DFT results

silica, O PKA, α-quartz type, PKA coordinated by 2 Si, 180-atom supercell, 0 K, recoil direction [0.45 0.55 -1 -0.62], 48° from the direction to a bonded neighbor, impact parameter 0.6 Å with the O atom 4.5 Å ahead, PKA energy 22.6 eV, single trajectory by r²SCAN molecular dynamics => number of vacant O sites left 1, number of vacant Si sites left 0.00, number of atoms left out of place (interstitial, shifted or on another element's site) 2, number of atoms that took a like atom's site 1, final distance of the struck atom from its site 4.7 Å